H_i close to the Si(001)–Si4O5N2 boundary, 2.4 Å into the Si from interface 1, bonded to 2 Si at charge +1, bonded to 1 Si at charge -1, Fermi level at the VBM of Si, against H2 molecules | DFT (r2SCAN) (remark: one site in one model; not checked against measurements) | defect formation energy in charge state 0 1.55 eV
amorphous In-Zn oxide (In:Zn = 1:3), In atom (bonded to 6 O at 2.07 to 2.25 Å), defect-free, quenched sample 1 | DFT (r2SCAN) (remark: such values missed their lab check, which had only other elements; a learned potential made the glass) | ¹¹⁵In quadrupolar coupling constant C_Q -212 MHz | EFG tensor asymmetry 0.82
product complex of the gas-phase reaction MoO2Br2 + Si(OCH3)(OSiH3)3 → MoO2(OSi(OSiH3)3)Br + CH3Br, singlet; second reactant: a molecular model of a methoxy group; surface modeled: silica | ωB97X-D3(BJ) | Mo-Br internuclear distance for the bond broken in going from reactants to products 3.37 angstrom | Mayer bond index of the Mo-Br bond that the reaction cleaves 0.15 | C-O internuclear distance for the bond broken in going from reactants to products 4.29 angstrom | Mayer bond index of the C-O bond that the reaction cleaves 0.00 | r_Mo–O (bond formed during the reaction) 1.85 angstrom | Mayer bond order of the new Mo–O bond made by the reaction 0.86
gas-phase dissociative ionization e⁻ + SiMe2(iBu) → SiMe(iBu)⁺ + CH3 + 2 e⁻ | PBE0-D3(BJ)//ωB97X-D3(BJ) (remark: not checked against measurements) | Eth (thermochemical, 0 K) 9.97 eV
amorphous In-Ga-Zn oxide (In:Ga:Zn = 2:1:1), In atom (bonded to 5 O and 1 H; to 6 O without the defect; 2.07 Å from the defect) at an O vacancy holding two H (charge +2; as one H on metal and a hydroxyl; the missing O was bonded to 3 In and 1 Zn; nearest metals Zn at 1.8 Å, In at 2.1 Å, In at 2.4 Å, In at 2.4 Å and Ga at 3.8 Å) | DFT (r2SCAN) (remark: not checked against measurements; a learned potential made the glass; without the cell's charged background, about 0.2 eV higher per unit of positive charge; with the core hole its sign may differ) | initial-state In 1s core-level binding energy shift relative to the In average in the defect-free film 0.56 eV | In 1s binding energy shift without final-state effects, relative to the same atom in the absence of the defect 0.60 eV
amorphous indium-gallium oxide (1:2 In:Ga), Ga atom (bonded to 6 O; to 5 O without the defect; 4.00 Å from the defect) at an O vacancy holding two H (charge +2; as one H on metal and a hydroxyl; the missing O was bonded to 1 In and 2 Ga; nearest metals Ga at 1.8 Å, In at 2.1 Å, Ga at 2.2 Å, In at 3.3 Å and Ga at 3.6 Å) | DFT (r2SCAN) (remark: such values missed their lab check; a learned potential made the glass; the structure isn't a minimum in HSE06) | ⁷¹Ga QCC (C_Q) -8.7 MHz | EFG tensor asymmetry 0.85
monoclinic Ga2O3 (β phase, C2/m) with a substitutional Zr density of 9.5×10²⁰/cm³ (2.5% of the Ga lattice sites), periodic supercell, dopant charge state q = 0, site next to 6 O, undoped r2SCAN cell parameters, SOC not included | HSE06 on r2SCAN geometries (remark: this method missed its lab check) | calculated electron-induced band gap change in the pristine host (jellium model, equal carrier density) -0.108 eV | shift of the absorption edge to higher energy in the dopant-free host with the same number of extra electrons in jellium 0.978 eV | electron effective mass from the plasma frequency (undoped host in jellium, same n) 0.404 mₑ | unscreened free-carrier plasma energy of the undoped crystal with as many electrons and a uniform neutralising background 1.80 eV
dissociative attachment of a free electron to ScF3 (gas phase, products ScF2⁻ and F) | r2SCAN-D4//ωB97X-D3(BJ) (remark: not checked against measurements) | Eth (thermochemical, 0 K) 5.88 eV
rhombohedral aluminum trifluoride, Ta_Al | DFT (r2SCAN) (remark: the spin is unsure) | μ_Ta in the PAW sphere at defect charge state q = 0 1.54 μB | μ_Ta in the PAW sphere at defect charge state q = -1 0.74 μB | μ_Ta in the PAW sphere at defect charge state q = -2 1.36 μB
zinc blende indium(III) arsenide in No. 216, B_As, charge -2, defect conc. 1E20 cm-3, w/o free-carrier scattering | r2SCAN + T-matrix and Boltzmann transport (remark: this method missed its lab check on dopants that give free carriers; the defect's scattering is probably a little low; the host's gap nearly or wholly closes in this functional) | lattice thermal conductivity (LTC) at T = 200 K 26.6 W/mK | lattice thermal conductivity (LTC) at T = 400 K 13.4 W/mK | lattice thermal conductivity (LTC) at T = 600 K 8.59 W/mK
cyclo[CCCHCHCH] adsorbed on Ni/Si-terminated NiSi(111) | rev-vdW-DF2 (remark: this method missed its lab check) | energy of formation from CH4(g) and H2(g) 5.33 eV
amorphous InGaZnO4 (a-InGaZnO4), O atom (bonded to 1 In and 2 Zn; 2.33 Å from the defect) at an O vacancy holding one H (charge -1; as H on metal; the missing O was bonded to 1 In, 1 Ga and 1 Zn; nearest metals Ga at 1.8 Å, Zn at 2.1 Å, In at 2.6 Å, Zn at 2.7 Å and Zn at 3.3 Å) | DFT (r2SCAN) (remark: such values missed their lab check; a learned potential made the glass; it may ionize in a larger cell; metals trap two of the electrons, and in HSE06 such forms are almost never as stable as charge +1; includes a lasting rearrangement of the glass) | ¹⁷O quadrupolar coupling constant C_Q 1.84 MHz | EFG tensor asymmetry 0.53
amorphous indium gallium zinc oxide with an atomic ratio of In:Ga:Zn = 1:1:2, Zn atom (neighbours O at 1.93, 1.94, 1.97 and 2.33 Å; nearest metal Zn at 2.59 Å; 2.06 Å from the defect) at an O vacancy (charge +1; the missing O was bonded to 1 Ga and 3 Zn; nearest metals Ga at 1.8 Å, Zn at 2.1 Å, Zn at 2.2 Å, Zn at 2.2 Å and In at 2.9 Å) | HSE06 on r2SCAN geometries (remark: a learned potential made the glass; it may ionize in a larger cell; this form is never the stable one in HSE06) | spin-up minus spin-down s-electron count in the atomic PAW sphere 0.012 electrons | p-orbital spin population in the atom's PAW sphere 0.012 electrons | d-orbital spin population in the atom's PAW sphere 0.006 electrons
Y_Hf–V_O pair at the 180° (100) DW in polar o-phase HfO2 (Pca2_1), with the tetragonal pattern reversed and the polar layers in register, charge +1, defect at (0, 0, 0) and (0.25, -0.25, -0.25) of the non-polar parent's cell, 3-fold O site, one defect per 51 Å² of wall, wall moving with oxygen crossing the cation plane | HSE06 on r2SCAN+rVV10 geometries (remark: not checked against measurements; the defect changes its form as the wall passes; a layer can be half reversed, so the wall's places are only nominal; the wall slides freely from some places; uncorrected for its images' field, which can attract the wall) | maximum cumulative energy rise as the domain wall passes the defect, easier direction 1.214 eV | overall energy barrier for the domain wall to pass the defect, harder direction 1.379 eV
amorphous In-Ga-Zn oxide (In:Ga:Zn = 10:1:1), Zn atom (bonded to 5 O at 1.94 to 2.32 Å), defect-free, quenched sample 1 | LAK on r2SCAN geometries (remark: such values missed their lab check; a learned potential made the glass) | nuclear quadrupole coupling constant C_Q of ⁶⁷Zn -17.5 MHz
HfSiO4 in I41/amd, Al on Si's site, net spin 1 μB at charge 0 and 0 μB at charge -1 | HISS (remark: the same atoms are lower as another defect; this method missed its lab check) | transition level ε(−1/0) measured from the VBM 1.26 eV | transition level ε(−1/0) measured down from the CBM 6.95 eV
polar orthorhombic (Pca21) ZrO2 with Zn on 3.12% of the cation sites and Mo on 3.12% of the cation sites, stress-free, one quasi-random Zr30ZnMoO64 cell | r2SCAN+rVV10 | mean static dielectric constant at fixed strain 27.0 | static dielectric constant along the long a axis at fixed strain 22.5 | static dielectric tensor component ε22 at constant strain 28.6 | static dielectric constant parallel to the polarization axis c at constant strain 30.0
unsupported 6-cation-layer (010) slab cleaved from ferroelectric o-Hf0.5Zr0.5O2 (Pca21), polar along c, Hf and Zr ordered in alternate layers, after adsorption of 1 NH3 on each face of the 27 Å² cell | HSE06 on r2SCAN+rVV10 geometries (remark: this method missed its lab check; sensitive to the arrangement of H; the k-mesh can miss a band edge) | ionisation energy I from bulk Ev (mean of top and bottom faces) 6.38 eV
a-HfO2 (6.7 OH/nm²), (cyclopentadienyl)tris(dimethylamido)hafnium adsorbed on a full inhibitor layer of acetylacetone (enol) (bound by Hacac + OH* → C5H7O2* + H2O; 3.3 per nm²), less one molecule per cell,, cell footprint 1.19 nm² | optB88-vdW//r2SCAN+rVV10 (remark: not checked against measurements; one patch of a glass that a learned potential made) | molecular adsorption energy (negative if bound) -0.97 eV
O vacancy near the interface, SiO2 on Si3N4, 0.4 Å deep in the a-SiO2 layer measured from interface 1, bonded to 2 Si | DFT (r2SCAN) (remark: one site in one model; the carrier is trapped on other atoms nearby; the same calculation in HSE06 missed its lab check) | effective correlation energy U for defect charge q = 0 3.45 eV | effective correlation energy U for defect charge q = -1 0.70 eV
CHCHC(ads) → C2H2(ads) + C(ads) on θ-CuAl2(001) with Al termination | harmonic transition-state theory on RPBE//rev-vdW-DF2 | log₁₀ of the forward rate constant kf (s⁻¹) at 200 °C 0.0 | log₁₀ of the forward rate constant kf (s⁻¹) at 300 °C 2.2 | log₁₀ of the forward rate constant kf (s⁻¹) at 400 °C 3.8 | log10 of the reverse rate coefficient in s⁻¹ per surface site at 300 °C, for unit coverages of the reacting species 6.2
C54 titanium digermanide, upper face (010), I along [100], single grain, diffuse surfaces (p = 0), lattice axes ordered a < b < c | r2SCAN + a Boltzmann size-effect model (remark: not checked against measurements; its bulk resistivity comes from a calculation that missed its lab check) | ρ_film (5 nm, 295 K) 24.3 uOhm cm | ρ_film (10 nm, 295 K) 18.7 uOhm cm | ρ_film (20 nm, 295 K) 15.7 uOhm cm
surface-fluorinated β-Ga2O3(010), 11.6 F nm⁻², ligand transfer F* + BCl3 → Cl* + BFCl2, which hands Cl to a top Ga atom (originally bonded to 3 F and 2 O; already with 2 Cl in place of as many F), simulation cell with a 1.37 nm² cross-section parallel to the surface | RPBE//r2SCAN+rVV10 (remark: not checked against measurements; the ligand ends on another atom; the surface is metastable, as it has a lower form) | ΔE (separated reactants → separated products) -0.73 eV
pyridine adsorbed on Si(111), with one Cl on each top Si atom, molecular adsorption, coverage 0.87 nm⁻² | RPBE-D3//r2SCAN+rVV10 (remark: not checked against measurements) | adsorption energy E_ads (negative = exothermic) -0.28 eV
gas-phase dissociative electron attachment e⁻ + SiCpMe → SiMe⁻ + Cp | B2GP-PLYP-D3(BJ)//ωB97X-D3(BJ) (remark: not checked against measurements) | Eth (thermochemical, 0 K) 2.31 eV
amorphous Al2O3 with 7.2 OH per nm², C atom (bonded to 2 N, and to Al of the surface) of intact adsorbed 1,3-dimethylimidazol-2-ylidene, coverage 0.90 per nm² | r2SCAN ΔSCF on r2SCAN+rVV10 geometries (remark: one small patch, and a learned potential made the glass; the surface is metastable, as it has a lower form) | C 1s XPS binding energy referred to the vacuum level of the surface before adsorption and calibrated to a single measured peak 291.32 eV
amorphous indium gallium zinc oxide with an atomic ratio of In:Ga:Zn = 1:2:1, Zn atom (bonded to 4 O at 1.86 to 2.15 Å), no defects, quench #3 | r2SCAN with semicore states (remark: such values missed their lab check; a learned potential made the glass; the sign means little, as η is near 1) | nuclear quadrupole coupling constant C_Q of ⁶⁷Zn -42.0 MHz
gaseous AlF3(thf), name: trifluoro(tetrahydrofuran)aluminium | r2SCAN-D4//ωB97X-D3(BJ) (remark: not checked against measurements) | ionization energy without geometry relaxation 11.07 eV | adiabatic ionisation potential (AIP) for forming the cation as weakly bound fragments 10.31 eV | EA_ad (rearranged anion structure) 1.37 eV | anion vertical detachment energy (after anion rearrangement) 4.08 eV
clean TiN(100) surface, reaction MoOCl4 → MoOCl3* + Cl* at a full inhibitor layer of butanethiol (bound by BuSH → C4H9S* + ½ H2; 5.6 per nm²), less one molecule per cell,, cell footprint 1.78 nm² | rev-vdW-DF2//r2SCAN+rVV10 (remark: not checked against measurements; from a constrained structure, not a true saddle; the inhibitors move aside, over an unknown barrier; the reference layer relaxed to a lower form; the top may be a constrained point on the way into the layer) | ETS relative to the separated reactants -0.81 eV | ΔETS, inhibited minus uninhibited surface, each at its best site 3.65 eV
dissociation of WOF4 into WF4 and O in the gas phase | PBE0-D3(BJ)//ωB97X-D3(BJ) (remark: not checked against measurements) | bond dissociation energy at 0 K 7.11 eV
dissociative electron ionisation of an isolated C2F3Br molecule into CF2CBr⁺, atomic fluorine and 2 outgoing electrons, parent molecule: bromotrifluoroethylene | B2GP-PLYP-D3(BJ)//ωB97X-D3(BJ) (remark: this method's mean absolute error is over its lab check's limit; a ground state's spin is unsure) | Eth (thermochemical, 0 K) 14.14 eV
vacant O site near the boundary between non-crystalline Al2O3 and non-crystalline In3GaZn2O8, site in the amorphous In3GaZn2O8 film, 1.1 Å off interface 1, bonds to 1 gallium, 1 indium and 1 zinc | TASK (remark: one site in one model; shallow levels aren't counted; a lower structure may be missing) | charge state stable throughout the band gap of amorphous In3GaZn2O8 2 e